Simulation summary

| formula | case | functional | remark | result |
|---|---|---|---|---|
| amorphous SiO2 surface with an OH density of 4.1 nm⁻² | tris(acetylacetonato)ruthenium adsorbed on a full inhibitor layer of bis(dimethylamino)dimethylsilane (bound by SiMe2(NMe2)2 + H* → SiC4H12N* + C2H7N; 2.1 per nm²), 1.45 nm² cell, gas at 10 Pa | transition-state theory on HSE06-D3(BJ)//r2SCAN+rVV10 | not checked against measurements; crowded by its periodic images; one patch of a glass that a learned potential made; the slab has a lower form; with estimated vibrations | log₁₀ of the equilibrium fractional surface coverage of the undissociated molecule at 250 °C, reactions excluded -7.3 |
| bare tungsten(110) | p-toluidine adsorbed, 1.13 nm² cell, gas at 10 Pa | transition-state theory on r2SCAN+rVV10 | - | log₁₀ of the equilibrium fractional surface coverage of the undissociated molecule at 250 °C, reactions excluded 0.0 |
| bare Cu(111) | bis(ethylcyclopentadienyl)ruthenium adsorbed on a full inhibitor layer of pyridine (bound by pyridine → C5H4N* + ½ H2; 4.7 per nm²), 1.48 nm² cell, gas at 10 Pa | transition-state theory on rev-vdW-DF2//r2SCAN+rVV10 | not checked against measurements; with estimated vibrations | log₁₀ of the equilibrium fractional surface coverage of the undissociated molecule at 250 °C, reactions excluded -10.1 |
| bare Ru(0001) | RuO4 adsorbed on a full inhibitor layer of methanesulfonic acid (bound by MeSO3H → CH3SO3* + ½ H2; 5.7 per nm²), 1.57 nm² cell, gas at 10 Pa | transition-state theory on optB88-vdW//r2SCAN+rVV10 | not checked against measurements; each molecule is taken to wait as the bound ion; the adsorbed precursor is ionized, so this holds only at about one per cell; with estimated vibrations | log₁₀ of the equilibrium fractional surface coverage of the undissociated molecule at 250 °C, reactions excluded 0.0 |
| (0001) surface of β-Si3N4 with 6.0 OH and 6.0 NH groups per square nanometre | bis(2,4-dimethylpentadienyl)ruthenium adsorbed, 1.50 nm² cell, gas at 10 Pa | transition-state theory on HSE06-D3(BJ)//r2SCAN+rVV10 | not checked against measurements; the slab has a lower form | log₁₀ of the equilibrium fractional surface coverage of the undissociated molecule at 250 °C, reactions excluded -5.6 |
| amorphous HfO2 surface with an OH density of 6.7 nm⁻² | bis(ethylcyclopentadienyl)ruthenium adsorbed on a full inhibitor layer of aniline (bound by aniline + OH* → C6H6N* + H2O; 4.2 per nm²), less one molecule per cell,, 1.19 nm² cell, gas at 10 Pa | transition-state theory on ωB97M-V//r2SCAN+rVV10 | not checked against measurements; one patch of a glass that a learned potential made; with estimated vibrations | log₁₀ of the equilibrium fractional surface coverage of the undissociated molecule at 250 °C, reactions excluded -6.2 |
| bare TiN(100) | bis(ethylbenzene)molybdenum adsorbed on a full inhibitor layer of ethanol (bound by EtOH → C2H5O* + ½ H2; 6.7 per nm²), less one molecule per cell,, 1.78 nm² cell, gas at 10 Pa | transition-state theory on optB88-vdW//r2SCAN+rVV10 | not checked against measurements; with estimated vibrations | log₁₀ of the equilibrium fractional surface coverage of the undissociated molecule at 250 °C, reactions excluded -5.0 |
| bare Mo(110) | MoO2Cl2 adsorbed on a full inhibitor layer of CF3COOH (bound by CF3COOH → C2OF3* + O* + ½ H2; 3.9 per nm²), 1.54 nm² cell, gas at 10 Pa | transition-state theory on r2SCAN+rVV10 | not checked against measurements; with estimated vibrations | log₁₀ of the equilibrium fractional surface coverage of the undissociated molecule at 400 °C, reactions excluded -0.5 |
| hydroxylated monoclinic ZrO2 (-111) surface with a bridging OH density of 4.5 nm⁻² | tricarbonyl(trimethylenemethane)ruthenium adsorbed on a full inhibitor layer of butanal (bound by butanal + H* → C4H9O*; 3.0 per nm²), 1.33 nm² cell, gas at 10 Pa | transition-state theory on ωB97M-V//r2SCAN+rVV10 | not checked against measurements; with estimated vibrations | log₁₀ of the equilibrium fractional surface coverage of the undissociated molecule at 250 °C, reactions excluded -8.0 |
| amorphous Al2O3 surface with an OH density of 7.2 nm⁻² | MoCl5 adsorbed on a full inhibitor layer of aniline (bound by aniline + OH* → C6H6N* + H2O; 4.5 per nm²), less one molecule per cell,, 1.11 nm² cell, gas at 10 Pa | transition-state theory on optB88-vdW//r2SCAN+rVV10 | not checked against measurements; one patch of a glass that a learned potential made; the adsorbed precursor has a lower state, perhaps behind a barrier; the slab has a lower form; with estimated vibrations | log₁₀ of the equilibrium fractional surface coverage of the undissociated molecule at 400 °C, reactions excluded -7.2 |
| amorphous Ta2O5 surface with an OH density of 4.7 nm⁻² | tricarbonyl(trimethylenemethane)ruthenium adsorbed on a full inhibitor layer of butanethiol (bound by BuSH + OH* → C4H9S* + H2O; 3.1 per nm²), less one molecule per cell,, 1.27 nm² cell, gas at 10 Pa | transition-state theory on rev-vdW-DF2//r2SCAN+rVV10 | not checked against measurements; one patch of a glass that a learned potential made; the slab has a lower form; with estimated vibrations | log₁₀ of the equilibrium fractional surface coverage of the undissociated molecule at 250 °C, reactions excluded -5.8 |